Simulation summary

1. VMoN2 (space group P-6m2): DFT (PBEsol) E_f -0.96 eV per atom
2. W4MoCAs4 (space group P3m1): DFT (PBEsol) E_f 0.08 eV per atom
3. ZrHf2SiO8 (space group Pm): DFT (r2SCAN) E_f -3.49 eV per atom
4. MoW3Si8 (space group C2/m): DFT (PBEsol) (remark: doubtful: it includes the strain energy of another functional's geometry) E_f -0.48 eV per atom
5. rhombohedral CrTaC₂ (space group R3̄m), spins ferromagnetic: DFT (PBE) E_f -0.25 eV per atom
6. hexagonal CaZrCo₁₀ (space group P6/mmm): DFT (PBE) E_f 0.00 eV per atom
7. rhombohedral ordered GaP₀.₂₅As₀.₇₅ (space group R3m): DFT (LDA) E_f -0.34 eV per atom
8. tetragonal Bi₂TiCrO₈ (space group I4̄): WC (remark: doubtful: it includes the strain energy of another functional's geometry) E_f -1.89 eV per atom